Simulation summary

r2SCAN+rVV10 predicts that the reaction Br(g) → Br(surface) on initially bare Si(100), with buckled dimers (p(2×2)), after adsorbing 1.7 Br per nm² (1.18 nm² cell) (remark: this method missed its lab check on metals) has an average reaction energy from zero to this coverage of -3.64 eV.